crystal; symmetry; theory; remark; alloy formation enthalpy from the P4/mmm parent compounds NdBi2O4I and NdSb2O4I [meV atom⁻¹]
BiNdSbO4I; I4/mmm; r²SCAN; doubtful: it includes the strain energy of another functional's geometry; -19.55